Simulation summary

## amorphous-phase InGaZnO4, Ga atom (neighbours O at 1.83, 1.83, 1.84 and 1.89 Å; nearest metal Zn at 2.94 Å; 2.18 Å from the defect) at an O vacancy (charge +2; the missing O was bonded to 3 In and 1 Ga; nearest metals Ga at 2.2 Å, In at 2.2 Å, In at 2.3 Å, In at 2.6 Å and Ga at 3.4 Å)
LAK on r2SCAN geometries results
remark: such values missed their lab check; a learned potential made the glass; the sign means little, as η is near 1
quadrupole coupling C_Q of ⁷¹Ga: -20.3 MHz
field-gradient asymmetry η: 0.95

## amorphous-phase Ga2O3, Ga atom (bonded to 4 O; 2.36 Å from the defect) at interstitial H (charge -1; as a hydroxyl; nearest metals Ga at 2.4 Å, Ga at 2.5 Å, Ga at 2.5 Å, Ga at 2.6 Å and Ga at 2.9 Å)
HSE06 on r2SCAN geometries results
remark: such values missed their lab check; a learned potential made the glass; metals trap two of the electrons, and in HSE06 such forms are almost never as stable as charge +1
quadrupole coupling C_Q of ⁷¹Ga: -12.5 MHz

## amorphous In-Ga oxide (In:Ga = 1:2), Ga atom (bonded to 4 O; 3.97 Å from the defect) at an O vacancy (charge +2; the missing O was bonded to 4 Ga; nearest metals Ga at 2.1 Å, Ga at 2.1 Å, Ga at 2.1 Å, Ga at 2.2 Å and Ga at 3.3 Å)
HSE06 on r2SCAN geometries results
remark: such values missed their lab check; a learned potential made the glass
quadrupole coupling C_Q of ⁷¹Ga: -12.5 MHz

## amorphous phase of In-Ga-Zn-O with 1:3:2 cation stoichiometry, Ga atom (bonded to 4 O; 3.49 Å from the defect) at an O vacancy (charge 0; the missing O was bonded to 3 Ga; nearest metals Ga at 1.4 Å, Ga at 1.6 Å, Ga at 3.3 Å, Zn at 3.3 Å and Zn at 3.3 Å)
HSE06 on r2SCAN geometries results
remark: such values missed their lab check; a learned potential made the glass
quadrupole coupling C_Q of ⁷¹Ga: -13.0 MHz